DFT results

formula	space group	method	g(EF) [per eV per atom]
tetragonal CaCu₂GeSi	I4mm	DFT (r2SCAN)	0.29